First-principles data

| Formula | System | Theory | Remark | Result |
|---|---|---|---|---|
| Zn-site-doped ZnO (P63mc, [Si]/([Si]+[Zn]) = 2.78%, N_Si = 1.2×10²¹ cm⁻³) | neutral dopants in a periodic supercell, undoped r2SCAN lattice parameters, without SOC | TASK on r2SCAN geometries | the same calculation in HSE06 missed its lab check | calculated change in the band gap (undoped host with as many electrons in jellium) -0.130 eV; rise of the absorption edge (undoped host with as many electrons in jellium) 1.732 eV; optical effective mass (undoped host with as many electrons in jellium) 0.540 m_e; unscreened plasma energy (undoped host with as many electrons in jellium) 2.45 eV |
| P-4m2 Si3Ge doped with 1.5×10²¹ cm⁻³ As (12.5% of the Ge sites) | ordered alloy, neutral dopants in a periodic supercell, undoped r2SCAN lattice parameters, without SOC | r2SCAN | the same calculation in HSE06 missed its lab check | calculated change in the band gap (undoped host with as many electrons in jellium) -0.006 eV |
| Mg-doped InAs (F-43m, 5.6×10²⁰ cm⁻³, 3.12% of In sites substituted) | periodic impurity array (q = 0), undoped r2SCAN+rVV10 latt. params., w/o SOC | LAK on r2SCAN geometries | the same calculation in HSE06 missed its lab check | calculated change in the band gap (undoped host with as many holes in jellium) 0.005 eV; rise of the absorption edge (undoped host with as many holes in jellium) 0.357 eV; optical effective mass (undoped host with as many holes in jellium) 0.492 m_e; unscreened plasma energy (undoped host with as many holes in jellium) 1.25 eV |
| 2H-WSe2 (P63/mmc) with Ta on 2% of the W sites (3.2×10²⁰ cm⁻³) | bulk layered crystal, periodic array of neutral dopants, at the undoped r2SCAN+rVV10 lattice, no spin-orbit coupling | TASK on r2SCAN+rVV10 geometries | the same calculation in HSE06 missed its lab check | calculated change in the band gap (undoped host with as many holes in jellium) 0.002 eV |